Computed values

Crystal	Case	Method	Remark	Result
clean Si(001)-2×1 with rebonded SB steps	reaction AsH2C(CH3)3(g) → AsHC(CH3)3* + H* (dissociative adsorption) at the two atoms of the upper terrace's last dimer (bare Si and bare Si), 4.73 nm² cell	transition-state theory on RPBE//r2SCAN+rVV10	r2SCAN+rVV10 missed its lab check on barriers; a bare dimer is flat rather than buckled in some state; other bonds change too; the steps were kept buckled, though a level form with spins is lower in some methods	log10 of the rate constant of crossing the barrier in s⁻¹ (from the adsorbed state, 400 °C) 8.3; log10 of the rate constant of crossing the barrier in s⁻¹ (from the adsorbed state, 600 °C) 9.3; log10 of the rate constant of crossing the barrier in s⁻¹ (from the adsorbed state, 800 °C) 10.0; log10 of the rate constant of crossing the barrier in s⁻¹ (from the adsorbed state, 1000 °C) 10.4
α-cristobalite SiO2(101) at a hydroxyl coverage of 4.9 nm⁻² (one OH per silanol Si)	reaction O-H* + BMe3 → O-BMe2* + CH4 (first ligand exchange), 1.63 nm² cell	transition-state theory on r2SCAN+rVV10	this method missed its lab check on barriers	log10 of the rate constant of crossing the barrier in s⁻¹ (from the adsorbed state, 300 °C) 3.6; log10 of the rate constant of crossing the barrier in s⁻¹ (from the adsorbed state, 400 °C) 4.7